First-principles data

HSE06 on r2SCAN geometries predicts that a Zn atom (bonded to 4 O at 1.86 to 2.13 Å) in low-density non-crystalline InGaZnO4 (mass density 5.53 g/cm³) (quenched sample no. 5, free of defects) (remark: such values missed their lab check; a learned potential made the glass; the sign means little, as η is near 1) has a ⁶⁷Zn NMR quadrupolar coupling parameter C_Q of 27.1 MHz.
HSE06 on r2SCAN geometries predicts that a Zn atom (bonded to 4 O; 2.54 Å from the defect) at an O vacancy (charge +2; the missing O was bonded to 1 Ga and 3 Zn; nearest metals Zn at 2.1 Å, Ga at 2.3 Å, Zn at 2.5 Å, Zn at 2.6 Å and Zn at 3.1 Å) in amorphous multicomponent oxide with In, Ga and Zn cations in a mole ratio of 1:3:6 (remark: such values missed their lab check; a learned potential made the glass; includes a lasting rearrangement of the glass) has a ⁶⁷Zn NMR quadrupolar coupling parameter C_Q of 31.8 MHz.
HSE06 on r2SCAN geometries gives a Zn atom (bonded to 4 O at 1.90 to 2.04 Å) (the higher in coupling of 2 such) in amorphous multicomponent oxide with In, Ga and Zn cations in a mole ratio of 1:1:4 (quenched sample no. 1, free of defects) (remark: such values missed their lab check; a learned potential made the glass) a ⁶⁷Zn NMR quadrupolar coupling parameter C_Q of 20.3 MHz.